Within PBEsol at r2SCAN's lattice, the magnesium–carbon complex (Mg_Al–C_O) in α-Al₂O₃ (space group R-3c) (charge 0, C1 symmetry, local vibrational mode: the only one) (remark: its lab check passed, but had no case like this) is found to have an ω_harm of 921 cm-1.
Pt(CH₃)₂(CO)₂(ads) → Pt(CH₂)(CH₃)(CO)₂(ads) + H(ads) on the Pt(111) surface was studied in r2SCAN+rVV10//rev-vdW-DF2 (remark: the same calculation in rev-vdW-DF2 missed its lab check), where its E_a from the adsorbed reactant equals 0.72 eV and its saddle-point energy with respect to the gaseous reactant equals -2.51 eV.
Within HSE06 hybrid DFT, manganese incorporated on the titanium sublattice in antiferrodistortive SrTiO₃ (total magnetization (μB): 4 for q = -1, 5 for q = -2) (remark: depends on the cell's size; may include a distortion of the host itself) is found to have a mass-weighted structural difference ΔQ = (Σ m_i ΔR_i²)^½ between charge states -1 and -2 of 2.74 amu^½ Å and a largest shift in atomic position between the relaxed -1 and -2 charge states of 0.21 Å.
Within HSE06-D3(BJ)//r2SCAN+rVV10, the etch step (*N)SiF3 + Cl2(g) → *NCl + SiClF3(g) (Cl2 breaking the last Si-N back bond; once the site has reacted with 2 HF; the site also has a dative bond) on β-Si₃N₄(0001) (NH₂: 6.0 nm⁻², NH: 6.0 nm⁻²) (1.50 nm² slab model) (remark: other bonds change too; the reference surface relaxed to a lower form) is found to have a computed HOMO–LUMO gap of the thin slab after the step (including surface states, any gaseous product removed) of 4.07 eV, a slab HOMO energy vs. vacuum after reaction, with any gas-phase product removed of -4.99 eV and a lowest unoccupied eigenvalue of the reacted slab, referenced to the vacuum level, with no gas-phase products present of -0.92 eV.
a freestanding (111)-oriented ZrO₂ thin film 6 cation layers thick, cut from the ferroelectric orthorhombic Pca2_1 phase (polar axis c, with 1 × (OH⁻ added on the positive face and H⁺ added on the negative face), doped with 2 N for O and 1 O vacancy per 46 Å² cell, dopants in the outermost cation layer at the polarization's positive face) was studied in r2SCAN on r2SCAN+rVV10 geometries (remark: the same calculation in r2SCAN+rVV10 missed its lab check; includes a lasting rearrangement of the host; the doped film is only metastable with the dopants in the middle), where its segregation energy relative to dopants at the film center (negative when segregation is favored) equals -0.958 eV per N.
an extra Ru atom in amorphous TiSi2O6 (charge +1, mean over cells' lowest sites) was studied in r2SCAN meta-GGA (remark: a learned potential made the glass; charge or spin leaves the guest in some cells), where its Bader effective charge of Ru, positive for electron loss equals 1.17 e and its total magnetization equals 2 μB.
Within HSE06 hybrid DFT, sulfur incorporated on the oxygen sublattice in ordered Hf₀.₅Zr₀.₅O₂ (space group Pc) (polar orthorhombic phase, Hf and Zr in alternate (001) planes, charge -1, spin 1/2, on the O site with 1 Hf and 2 Zr at a mean 2.11 Å, about C1 symmetry, nucleus: Hf with 7 O at 2.03 to 2.27 Å, 3.42 Å from the atom with the most spin) is found to have a ∫(ρ↑ − ρ↓) dV over the atom's Voronoi cell of 0.009 electrons and an integrated d spin density inside the atomic PAW sphere of 0.009 electrons.
Within harmonic transition-state theory on optB88-vdW//rev-vdW-DF2, the reaction HCN* → CH* + N* on Si-terminated NbSi2(10-12) precovered with 3.9 Cl per nm² (1.53 nm² cell) (remark: the same calculation in rev-vdW-DF2 missed its lab check on clean surfaces' barriers; the barrier may be far too high, as the path may not begin at the reactant's lowest pose; any barrier to entering the layer is left out) is found to have a log10(s_r) at 300 °C, with s_r the reactive sticking coefficient without blocking by the layer of 0.0.